First-principles data

vdW-DF2 run on H2O adsorbed on bare Mo(110), coverage 0.89 per nm², intact (remark: at best metastable, as a reacted form is lower in r2SCAN+rVV10) finished: shortest interfacial O-Mo bond, adsorbate O to substrate Mo = 2.41 angstrom